{"formula": "gaseous AlBrI", "case": "name: bromoiodoaluminium", "xc": "CCSD(T)//ωB97X-D3(BJ)", "adiabatic ionization energy [eV]": 7.33}
{"formula": "TiSi", "sg": "Pnma", "case": "interstitial B, most stable site, B next to 2 Si and 4 Ti, B taken from α-rhombohedral B", "xc": "r²SCAN", "remark": "not checked against measurements", "solution energy (without zero-point energy) [eV]": 1.42}
{"formula": "clean TiN(100)", "case": "reaction AlHMe2 → C2H6Al* + H* (by C-H scission, on the surface's metal atoms; AlHMe2 = hydridodimethylaluminium), 1.16 nm² supercell", "xc": "rev-vdW-DF2//r2SCAN+rVV10", "remark": "r2SCAN+rVV10 missed its lab check on barriers", "activation barrier (from the adsorbed state) [eV]": 1.84, "transition-state energy (relative to the separated reactants) [eV]": -0.39}
{"formula": "slab model of the monoclinic ZrO2 (110) surface (P21/c, free-standing, 5 cation layers)", "case": "no adsorbates", "xc": "one-shot HSE06 on r2SCAN+rVV10 orbitals and geometries", "remark": "not checked against measurements", "surface energy (mean of both faces) [J/m²]": 1.59, "energy relative to the bulk monoclinic (P21/c) phase [meV per cation]": 764.7}
{"formula": "gaseous TiF(NH2)", "case": "name: amidofluorotitanium", "xc": "ωB97M-V//ωB97X-D3(BJ)", "Ti 4s share of the orbital emptied by vertical ionization [%]": 48, "Ti 3d share of the orbital emptied by vertical ionization [%]": 44, "share of the orbital emptied by vertical ionization that lies outside the free atoms' occupied shells [%]": 5, "root-mean-square radius of the orbital emptied by vertical ionization [Å]": 1.6}
{"formula": "amorphous In-Zn-O with In:Zn = 1:2", "case": "O atom (neighbours Zn at 1.94 Å (which has 5 O), In at 2.06 Å (5 O), In at 2.17 Å (4 O), Zn at 2.29 Å (5 O); 3.17 Å from the defect) at an O vacancy (charge +1; the missing O was bonded to 2 In and 2 Zn; nearest metals In at 1.7 Å, Zn at 2.2 Å, Zn at 2.5 Å, In at 2.6 Å and Zn at 2.9 Å)", "xc": "HSE06 on r2SCAN geometries", "remark": "not checked against measurements; a learned potential made the glass; it may ionize in a larger cell; this form is never the stable one in HSE06", "isotropic ¹⁷O hyperfine coupling [MHz]": -43.5, "principal ¹⁷O hyperfine value (smallest in size) [MHz]": -27.4, "principal ¹⁷O hyperfine value (middle in size) [MHz]": -27.6, "principal ¹⁷O hyperfine value (largest in size) [MHz]": -75.4}
{"formula": "m-ZrO2 (space group P21/c) with substitutional Gd at 12.5% and Ce at 6.25% of cation sites plus charge-compensating vacancies at 3.12% of O sites", "case": "fully relaxed Zr26Gd4Ce2O62 supercell, one special quasi-random structure", "xc": "r2SCAN+rVV10", "remark": "not checked against measurements", "Hill bulk modulus [GPa]": 175, "Hill shear modulus [GPa]": 75}
{"formula": "W(110) surface carrying 14.2 adsorbed hydrogen atoms per nm², with no termination before adsorption", "case": "0.85 nm² surface cell", "xc": "rev-vdW-DF2//r2SCAN+rVV10", "remark": "r2SCAN+rVV10 missed its lab check on level shifts", "work function [eV]": 4.61, "change in work function from the unmodified surface [eV]": -0.39}
{"formula": "gaseous Si(CH2CH3)(CH3)2(N(CH3)2)", "xc": "ωB97X-D3(BJ)", "dipole moment [D]": 0.36}
{"formula": "the gas-phase dissociative electron attachment e⁻ + HfCl(NH2)2 → Hf(NH2)2⁻ + Cl", "xc": "B2GP-PLYP-D3(BJ)//ωB97X-D3(BJ)", "remark": "not checked against measurements", "thermochemical threshold energy at 0 K [eV]": 5.13}
{"formula": "polar orthorhombic HfO2 (space group 29) with a cation-site Zr fraction of 75%", "case": "zero stress, single Zr24Hf8O64 SQS, homogeneous polarization switching via Pbcm, O ions crossing the cation planes", "xc": "PBEsol", "remark": "not checked against measurements", "switching barrier [meV per formula unit]": 143.3, "energy of the reversed state relative to the start, with the dopants left in place [meV per formula unit]": 0.0, "spontaneous polarization (half the charge switched along c) [μC/cm²]": 66.6}
{"formula": "sapphire (aluminum oxide)", "case": "germanium–vacancy complex (Ge_Al–V_O), charge -2, spin 1/2, about C1 symmetry, nucleus: O with 3 Al at 1.76 to 1.83 Å, 2.64 Å from the atom with the most spin", "xc": "HSE06", "net p spin on the atom (in its PAW sphere) [electrons]": 0.037}
{"formula": "low-density amorphous InGaZnO4 (5.53 g/cm³)", "case": "O atom (neighbours Ga at 1.83 Å (which has 4 O), In at 2.13 Å (5 O), In at 2.13 Å (5 O)), quenched structure 4, no defects, broadening of 1 eV, energy axis shifted so the ZnO peak matches experiment", "xc": "LAK with a full core hole on r2SCAN geometries", "remark": "such values missed their lab check; a learned potential made the glass", "onset of the O K-edge absorption (where the cross-section reaches 0.25 Mb) [eV]": 531.64, "centroid of the O K-edge absorption (over 528 to 548 eV) [eV]": 538.48, "peak energy of the O K-edge absorption (1st of 3 peaks) [eV]": 533.0, "peak energy of the O K-edge absorption (2nd of 3 peaks) [eV]": 538.0, "peak energy of the O K-edge absorption (3rd of 3 peaks) [eV]": 545.1}
{"formula": "an isolated pair of neutral Nb and Te atoms", "case": "lowest electronic state found, head-on collision, by centre-of-mass energy", "xc": "scalar-relativistic LDA", "remark": "not checked against measurements", "distance of closest approach (at 1000 eV) [Å]": 0.703, "distance of closest approach (at 3000 eV) [Å]": 0.502}
{"formula": "[Co(H2O)6]²⁺(aq) + CH4N2S(aq) ⇌ [Co(CH4N2S)(H2O)5]²⁺(aq) + H2O", "case": "ligand, in any protonation state: thiourea", "xc": "PBE0-D3(BJ)/SMD//B3LYP-D4 with 12 explicit outer waters", "remark": "the same calculation in ωB97M-V/SMD missed its lab check; the method's mean absolute error on like measurements is 2.2 log units; a structure keeps a stray imaginary mode", "log10 of the binding constant at 25 °C": 0.1}
{"formula": "a 3-atom Ag cluster on bare monoclinic HfO2(-111)", "case": "lowest form found, unreacted with the surface", "xc": "rev-vdW-DF2", "remark": "the same calculation in r2SCAN+rVV10 missed its lab check", "binding energy per atom against isolated adatoms (positive if bound) [eV]": 0.82, "energy to detach one atom as an isolated adatom [eV]": 0.66, "energy per atom relative to the bulk metal [eV]": 1.26, "binding energy per atom against free atoms (positive if bound) [eV]": 1.51}
{"formula": "LuNiSn", "sg": "No. 62", "case": "r2SCAN-relaxed structure, b < a < c", "xc": "PBEsol", "ballistic conductance per area (across the (111) plane) [×10¹⁵ S/m²]": 0.481}
{"formula": "the reaction Si2H6* + Cl* → SiH3SiH2* + HCl* on Mo(110) precovered with 8.9 Cl per nm²", "case": "1.12 nm² cell", "xc": "harmonic transition-state theory on RPBE//rev-vdW-DF2", "remark": "an adsorbed state may be short-lived; the layer rearranges into a higher form than its reference, and a lower one may exist; only an estimate, as no saddle converged", "log10 of the forward rate constant in s⁻¹ (200 °C, per site at unit coverages)": -12.3, "log10 of the forward rate constant in s⁻¹ (300 °C, per site at unit coverages)": -8.1, "log10 of the forward rate constant in s⁻¹ (400 °C, per site at unit coverages)": -5.2, "log10 of the backward rate constant in s⁻¹ (300 °C, per site at unit coverages)": -3.4}
{"formula": "Zr2Ag", "sg": "No. 139", "case": "r²SCAN geometry", "xc": "HSE06", "product ρλ of resistivity and mean free path (constant mean free path, along a) [×10⁻¹⁶ Ω m²]": 19.7, "product ρλ of resistivity and mean free path (constant mean free path, along c) [×10⁻¹⁶ Ω m²]": 19.9, "product ρλ of resistivity and mean free path (constant mean free path, from the conductivity's mean over directions) [×10⁻¹⁶ Ω m²]": 19.8}
{"formula": "wurtzite GaN with Ca on 16.7% of the cation sites and Zr on 16.7% of the cation sites", "case": "stress-free, one quasi-random Ga32Ca8Zr8N48 cell, uniform polarization reversal through the layered hexagonal structure", "xc": "LDA", "remark": "the same calculation in r2SCAN+rVV10 missed its lab check; real films switch at far lower fields", "intrinsic coercive field from the path's steepest slope (forward) [MV/cm]": 20.0, "intrinsic coercive field from the path's steepest slope (backward) [MV/cm]": 20.5}
{"formula": "NH3 adsorbed on Ge(100)-(2×1) with one OH and one H per dimer, all OH on the same side of the row", "case": "molecularly adsorbed at 0.78 per nm²", "xc": "HSE06-D3//r2SCAN+rVV10", "remark": "not checked against measurements", "adsorption energy (negative if bound) [eV]": -0.67}
{"formula": "H adsorbed on the Ru(0001) surface with 1.3 preadsorbed EtCp ligands per nm²", "case": "surface cell area 1.59 nm²", "xc": "r2SCAN+rVV10//rev-vdW-DF2", "remark": "the same calculation in rev-vdW-DF2 missed its lab check on clean surfaces; the clean surface's cell may differ in width", "change in adsorption energy from the clean surface (positive if weaker) [eV]": 0.02}
{"formula": "elementary step B2* → 2B* on the Ir(211) surface", "xc": "harmonic transition-state theory on rev-vdW-DF2", "remark": "this method missed its lab check on barriers; the saddle has no imaginary mode on a rigid slab; the barrier may be too low, as DFT didn't follow the whole path", "log10 of the forward rate constant in s⁻¹ (200 °C)": 10.4, "log10 of the forward rate constant in s⁻¹ (300 °C)": 10.8, "log10 of the forward rate constant in s⁻¹ (400 °C)": 11.1, "log10 of the backward rate constant in s⁻¹ (300 °C, per site at unit coverages)": 0.6}
{"formula": "BaPdSb2", "sg": "No. 63", "case": "at the r2SCAN equilibrium geometry, lattice constants ordered a < c < b", "xc": "HSE06 + Boltzmann transport with a constant relaxation time", "remark": "the same calculation in r2SCAN missed its lab check on Hall coefficients for a constant mean free path; without dispersion, so weakly bound layers or chains may lie too far apart; so anisotropic that a polycrystal's value can lie far from the mean", "ordinary weak-field Hall coefficient at 295 K (negative if electron-like) (field along a) [×10⁻¹⁰ m³/C]": -7.02, "ordinary weak-field Hall coefficient at 295 K (negative if electron-like) (field along b) [×10⁻¹⁰ m³/C]": 2.84, "ordinary weak-field Hall coefficient at 295 K (negative if electron-like) (field along c) [×10⁻¹⁰ m³/C]": 13.6, "ordinary weak-field Hall coefficient at 295 K (negative if electron-like) (averaged over directions) [×10⁻¹⁰ m³/C]": 3.13}